Computed values

When a C atom (bonded to 2 C, and to 3 W of the surface; one of 2 alike) of intact adsorbed 3-hexyne on bare W(110) (coverage 0.88 per nm²) is calculated with r2SCAN ΔSCF on r2SCAN+rVV10 geometries (remark: not checked against measurements), the core-level C 1s binding-energy shift (relative to C bonded to 2 C in gaseous hexyne, after adding the adsorbate-free surface's work function) is -0.84 eV, the initial-state part of the C 1s shift (relative to C bonded to 2 C in gaseous hexyne, after adding the adsorbate-free surface's work function) is 2.54 eV and the final-state (screening) part of the C 1s shift (relative to C bonded to 2 C in gaseous hexyne, after adding the adsorbate-free surface's work function) is -3.38 eV. When (cyclopentadienyl)trimethoxohafnium adsorbed on a full inhibitor layer of bis(dimethylamino)dimethylsilane (bound by SiMe2(NMe2)2 + H* → SiC4H12N* + C2H7N; 1.7 per nm²) on amorphous HfO2 with 6.7 OH per nm² (1.19 nm² cell) is calculated with transition-state theory on rev-vdW-DF2//r2SCAN+rVV10 (remark: not checked against measurements; one patch of a glass that a learned potential made; with estimated vibrations), the Arrhenius E_des for intact molecular desorption at 250 °C is 0.58 eV, the log10 of the molecular desorption rate constant in s⁻¹ at 150 °C is 11.4 and the log10 of the molecular desorption rate constant in s⁻¹ at 250 °C is 12.7. When a C atom (bonded to 3 H and Al; one of 3 alike) of intact adsorbed AlMe3 on amorphous Al2O3 surface at a coverage of 7.2 OH per nm² (surface coverage 0.90 nm⁻²) is calculated with r2SCAN on r2SCAN+rVV10 geometries (remark: one small patch, and a learned potential made the glass; the surface is metastable, as it has a lower form; at best metastable, as a reacted form is lower; a bond of the surface opens), the ground-state Bader charge of C is -0.66 e, the Bader atomic charge q(C) in the core-hole final state, hole charge counted is -1.34 e, the Bader electron gain ΔN of the adsorbate in response to core ionization (overestimates the transferred charge) is 0.09 and the initial-state C 1s CLS range over like atoms (max − min) is 0.46 eV. When a Zn atom (bonded to 4 O; 3.67 Å from the defect) at interstitial H (charge -1; as a hydroxyl; nearest metals Zn at 2.4 Å, Zn at 2.5 Å, Zn at 2.6 Å, In at 3.1 Å and Ga at 3.3 Å) in low-density amorphous InGaZnO4 (5.24 g/cm³) is calculated with HSE06 on r2SCAN geometries (remark: such values missed their lab check; a learned potential made the glass; metals trap two of the electrons, and in HSE06 such forms are almost never as stable as charge +1; includes a lasting rearrangement of the glass), the C_Q(⁶⁷Zn) is -27.8 MHz. When an O atom (bonded to C, and to 3 Mo of the surface) of intact adsorbed hexafluoroacetylacetone (enol) on O-covered Mo(110) (0.50 ML, threefold sites, 2×1) (surface coverage 0.89 nm⁻²) is calculated with PBEsol ΔSCF on r2SCAN+rVV10 geometries (remark: its lab check passed, but had no case like this; at best metastable, as a reacted form is lower), the O 1s binding energy (referenced to the Fermi level, calibrated to one measured line) is 532.39 eV. We ran DD-r2SCAN on the Fe_Si defect in 4H-silicon carbide in P6_3mc, No. 186 (energetically preferred configuration in each charge state) (remark: not checked against measurements) and found that its charge-state transition level (0/−) referenced to the VBM is 1.11 eV, its dε(0/-1)/dP, referenced to the VBM is 9 meV/GPa and its pressure coefficient of EC − ε(0/-1) is -6 meV/GPa. We ran ωB97M-V//ωB97X-D3(BJ) on SbOF⁺ → SbF⁺ + O (gas phase) (remark: not checked against measurements) and found that its 0 K dissociation energy is 2.89 eV. We ran r2SCAN on r2SCAN+rVV10 geometries on a Ta atom (bonded to H and 5 Cl) of intact adsorbed TaCl5 on H-covered Si(100)-p(2×1) with all dimers doubly occupied (one H per dimer Si) (surface coverage 0.85 nm⁻²) (remark: less sure, as electrons probably drifted into a level that the hole pulls down) and found that its Bader atomic charge q(Ta) in the core-hole final state, hole charge counted is 2.15 e and its Bader electron gain ΔN of the adsorbate in response to core ionization (overestimates the transferred charge) is 0.29. When the gas-phase dissociative ionization e⁻ + HfCl → Hf + Cl⁺ + 2 e⁻ is calculated with ωB97M-V//ωB97X-D3(BJ) (remark: not checked against measurements; an atom's spin-orbit lowering may be too small), the thermodynamic threshold (T = 0 K) is 18.06 eV. When the O_N defect in hexagonal boron nitride (at the measured lattice, charge 0, spin 1/2, about Cs symmetry, nucleus: N with 3 B at 1.44 Å, 3.16 Å from the atom with the most spin) is calculated with hybrid DFT (HSE06), the ¹⁴N Fermi contact hyperfine constant is 10.7 MHz, the ¹⁴N dipolar HFCC A_dip (A∥ = A_iso + 2A_dip) is 1.55 MHz, the quadrupolar coupling constant CQ for nitrogen-14 is -0.21 MHz, the quadrupole asymmetry parameter is 0.08, the Voronoi spin population of the atom is 0.043 electrons and the local s-channel spin population (PAW-sphere projection) is 0.004 electrons. When HfCl4 adsorbed on NH2/NH3-terminated AlN(0001), with NH2 on 3/4 and NH3 on 1/4 of the topmost Al atoms (lateral cell area: 1.00 nm²) is calculated with transition-state theory on HSE06-D3(BJ)//r2SCAN+rVV10 (remark: not checked against measurements; the polar slab has an unscreened field), the Arrhenius E_des for intact molecular desorption at 250 °C is 1.85 eV, the log10 of the molecular desorption rate constant in s⁻¹ at 150 °C is -3.2, the log10 of the molecular desorption rate constant in s⁻¹ at 250 °C is 1.0, the log10 of the molecular desorption rate constant in s⁻¹ at 350 °C is 3.9 and the log10 of the molecular desorption rate constant in s⁻¹ at 450 °C is 5.9. When a Ga atom (bonded to 4 O at 1.82 to 1.89 Å) in amorphous multicomponent oxide with In, Ga and Zn cations in a mole ratio of 1:3:2 (sample 3, generated by quenching, no defect introduced) is calculated with LAK on r2SCAN geometries (remark: such values missed their lab check; a learned potential made the glass), the C_Q(⁷¹Ga) is -17.6 MHz. We ran r2SCAN+rVV10 on a free-standing (100) film of 8 cation layers cut from rock salt (Fm-3m) MgO (2×2 cell, with 1 × (O replaced by 2 F) on each face per 35 Å² cell) (remark: not checked against measurements) and found that its mean cation q_Bader (cation layer 1 from the surface, two-face average) is 1.69 e, its mean cation q_Bader (cation layer 2 from the surface, two-face average) is 1.67 e, its mean cation q_Bader (cation layer 3 from the surface, two-face average) is 1.67 e and its mean cation q_Bader (cation layer 4 from the surface, two-face average) is 1.67 e. When a single Ne atom on a pristine freestanding hexagonal SiO2 bilayer (activated complex for permeation) is calculated with r2SCAN+rVV10, the distortion energy of the sheet is 0.01 eV and the net spin magnetic moment μs is 0.00 μB. We ran HSE06+D3(BJ) on interstitial H near the interface of h-BN on monolayer MoS2 (0.5 Å into the h-BN from interface 1, bonded to 1 N at charge +1, bonded to 1 S at charge -1) (remark: one site in one model) and found that its integrated spin density in charge state +1 is 0.00 μB, its closest-neighbor bond length of the H atom, to N, charge state +1 is 1.06 angstrom and its q_IAO(H), charge state +1 is 0.32 e. We ran scalar-relativistic Hartree-Fock on a neutral Pd atom interacting with a neutral Sb atom in vacuum (lowest-energy electronic solution found, head-on encounter, energy as ECM) (remark: not checked against measurements) and found that its apsis of the collision at 1000 eV is 0.717 angstrom and its apsis of the collision at 3000 eV is 0.518 angstrom. When the gas-phase formation of SiH(CH3)2(OCHO) and CH4 from SiH(CH3)3 and HCOOH by protonolysis is calculated with ωB97X-D3(BJ), the Si–C interatomic distance for the bond that reacts in the first reactant is 1.87 angstrom, the Si-C Mayer BO (reacting bond, reactant 1) is 1.11, the first reactant's Hirshfeld charge on silicon is 0.36 e, the reacting H-O bond distance in reactant 2 is 0.97 angstrom and the Mayer bond order in reactant 2 of the H–O bond involved in the reaction is 0.95. We ran LAK on r2SCAN geometries on an In atom (bonded to 6 O; 2.62 Å from the defect) at interstitial H (charge +1; as a hydroxyl; nearest metals In at 2.6 Å, In at 2.6 Å, In at 2.8 Å, In at 2.8 Å and In at 3.5 Å) in am-In2O3 (remark: such values missed their lab check, which had only other elements; a learned potential made the glass; the sign means little, as η is near 1) and found that its ¹¹⁵In NQCC (C_Q) is 126 MHz. When the gas-phase dissociative electron attachment e⁻ + B(allyl)Me2 → BMe2⁻ + allyl is calculated with PBE0-D3(BJ)//ωB97X-D3(BJ) (remark: not checked against measurements), the thermodynamic threshold (T = 0 K) is 3.67 eV. When the reaction Mo((CH3)3CN)(NH3)* → Mo((CH3)3CNH)(NH2)* on Mo/N-terminated β-Mo2N(001) is calculated with rev-vdW-DF2 (remark: this method missed its lab check), the Ea from the adsorbed reactant is 1.28 eV. When the gas-phase reaction Si(CH3)3(OCH3) + Si(OOH)(OSiH3)3 → Si(CH3)3(OOSi(OSiH3)3) + CH3OH (second reactant: a molecular model of a hydroperoxide; surface modeled: silica) is calculated with ωB97X-D3(BJ), the entropy of the singlet transition state relative to the separated reactants at 298 K and 1 bar is -230.7 J/(mol K) and the ΔZPVE from the separated reactants to the singlet TS is 6.0 kJ/mol. We ran r2SCAN-D4//ωB97X-D3(BJ) on the gas-phase insertion pathway from SiH(CH3)3 + SiH2 to CH3Si(CH3)2SiH3 and found that its ΔH_rxn at 298 K is -247.3 kJ/mol. When CH2C adsorbed on Rh(211) is calculated with optB88-vdW//rev-vdW-DF2 (remark: the same calculation in rev-vdW-DF2 missed its lab check), the ΔE_form (ref. CH4(g) and H2(g)) is 1.54 eV. We ran r2SCAN+rVV10 on a substrate-free Hf0.5Zr0.5O2 film with a thickness of 5 cation layers, cut parallel to the (111) plane of the polar Pca21 crystal (polar axis along c, alternating Hf and Zr planes, 1 H2O adsorbed per 45 Å² surface cell on each side) (remark: the same calculation in HSE06 missed its lab check; sensitive to the arrangement of H; the k-mesh can miss a band edge) and found that its IE from the bulk valence band edge (P⁺ face) is 6.41 eV and its IE from the bulk valence band edge (P⁻ face) is 8.15 eV. We ran ωB97X-D3(BJ) on gaseous CF3CH=CHCF3⁻ (doublet, anion of: (E)-1,1,1,4,4,4-hexafluoro-2-butene) and found that its Hirshfeld spin population on each C atom that bears no H is 0.08 and its spin population on each CH group (Hirshfeld) is 0.35. When the gas-phase reaction AlMe2(NHtBu) → AlMe2(NH2) + Me2C=CH2 is calculated with transition-state theory on r2SCAN-D4//PBE0-D3(BJ) (remark: not checked against measurements), the log10 k_uni (s⁻¹) in the high-pressure limit at 200 °C is -18.6, the log10 k_uni (s⁻¹) in the high-pressure limit at 300 °C is -13.0 and the log10 k_uni (s⁻¹) in the high-pressure limit at 400 °C is -9.0. When Ru on Ti's site in Ti2AlN in P63/mmc is calculated with RPBE on r2SCAN geometries (remark: not checked against measurements), the solution energy of Ru relative to bulk Ru and bulk Ti is 2.09 eV. When an O atom (bonded to 3 Ga; 2.91 Å from the defect) at an O vacancy (charge +2; the missing O was bonded to 1 In and 2 Ga; nearest metals Ga at 2.0 Å, In at 2.4 Å, Ga at 2.5 Å, Ga at 3.4 Å and Ga at 3.7 Å) in amorphous indium gallium oxide with an atomic In:Ga ratio of 1:5 is calculated with DFT (r2SCAN) (remark: such values missed their lab check; a learned potential made the glass; the structure isn't a minimum in HSE06; includes a lasting rearrangement of the glass), the ¹⁷O QCC (C_Q) is 6.01 MHz and the η (EFG) is 0.38. When the gas-phase dissociation W(OH)3 → W(OH)2 + OH is calculated with CCSD(T)//ωB97X-D3(BJ) (remark: not checked against measurements; a ground state's spin is unsure), the bond cleavage energy at 0 K is 4.20 eV. When the reaction NbH2Cp2* → NbH2(Cp)* + (Cp)* on Si-terminated NbSi2(10-12) is calculated with harmonic transition-state theory on r2SCAN+rVV10//rev-vdW-DF2 (remark: the same calculation in rev-vdW-DF2 missed its lab check on barriers; a much lower path may exist; the saddle is mainly another motion than the bond's breaking), the log10(kf/s⁻¹) at 200 °C is -6.4, the log10(kf/s⁻¹) at 300 °C is -3.1 and the log10(kf/s⁻¹) at 400 °C is -0.7. When the etch step *TiF + *F → TiF2(g) (the Ti is an adatom, and takes F from the terrace) on Ti(0001) bearing 7.6 terrace F per nm² (lateral cell area of 1.19 nm²) is calculated with RPBE//r2SCAN+rVV10 (remark: not checked against measurements; its electronic state is in doubt; r2SCAN+rVV10's magnetism here may be an artefact; the open-shell product is less sure), the energy of the desorbed gaseous product relative to its adsorbed state is 2.90 eV and the product desorption energy, starting from its lowest-energy adsorption mode found is 3.00 eV. When Si–N bond cleavage by HF at Si(NH2)2-NH in the Si(NH2)2NH(SiH2NH)2 ring (silicon nitride cluster model) in aqueous solution (associative pathway, 3 additional explicit waters, etchant concentration 1 mol/L) is calculated with ωB97M-V/SMD//B3LYP-D4 (remark: this method missed its lab check), the electronic energy of the entrance-channel complex relative to the separated-reactant asymptote is -65.9 kJ/mol, the electronic energy of the Si–F bond-forming first transition state with respect to the separated reactants is -47.7 kJ/mol, the electronic energy of intermediate 1 (adduct) referenced to the infinitely separated reactants is -106.0 kJ/mol, the ΔE(TS2, H transfer) relative to separated reactants is -56.0 kJ/mol, the electronic energy change on forming the second intermediate (an adduct) from the isolated reactants is -56.0 kJ/mol and the ΔEel of the H-transfer transition state TS3 vs. separated reactants is -39.5 kJ/mol.